Computed values

formula; system; method; remark; result
amorphous As–Se–S (28 at.% As, 21 at.% Se and 51 at.% S); -; r2SCAN with HSE06's shift; a learned potential made the glass; refractive index at 1550 nm 2.445
amorphous LaO (atomic ratio La:O = 40:60); Ru_La center, arithmetic mean over sites; DFT-HSE06; "this method missed its lab check; a learned potential made the glass; often inside a band"; "vertical level above valence band (charge +2 to +3) -0.27 eV; vertical level below conduction band (charge +2 to +3) 5.05 eV"
amorphous hafnium tantalum zirconium oxide (Ta/(Hf+Ta+Zr) = 0.29, Zr/(Hf+Ta+Zr) = 0.14); -; r2SCAN+rVV10; a learned potential made the glass; "Cahill-Pohl minimum thermal conductivity at 300 K 0.87 W/(m K); Cahill-Pohl minimum thermal conductivity at high temperature 0.96 W/(m K); longitudinal speed of sound 4.60 km/s; transverse speed of sound 2.44 km/s"
amorphous AlSiYON (15.6 at.% Al, 11.7 at.% Si, 11.7 at.% Y, 53.6 at.% O and 7.3 at.% N); -; r2SCAN+rVV10; "a learned potential made the glass; this method failed its lab check; its conductivities tend to be low"; "Allen-Feldman thermal conductivity (100 K) 0.432 W/(m K); Allen-Feldman thermal conductivity (150 K) 0.613 W/(m K); Allen-Feldman thermal conductivity (200 K) 0.742 W/(m K); Allen-Feldman thermal conductivity (250 K) 0.835 W/(m K); Allen-Feldman thermal conductivity (400 K) 0.990 W/(m K); Allen-Feldman thermal conductivity (500 K) 1.04 W/(m K)"